At the r2SCAN meta-GGA level, an O atom (bonded to 1 In, 1 Ga and 1 Zn; 2.58 Å from the defect) at interstitial H (charge -1; as H on metal; nearest metals Zn at 1.6 Å, In at 2.1 Å, Ga at 2.3 Å, Ga at 2.9 Å and Ga at 3.0 Å) in amorphous InGaZnO4 (cooled at 270 K/ps) (remark: not checked against measurements; a learned potential made the glass; usually not the lowest form at this charge; without the cell's charged background, about 0.2 eV higher per unit of positive charge; with the core hole its sign may differ) shows an O 1s binding energy shift in the initial-state approximation, relative to the O mean in the pristine film of 0.14 eV and an initial-state chemical shift of the O 1s XPS binding energy from the same atom's defect-free value of -0.32 eV.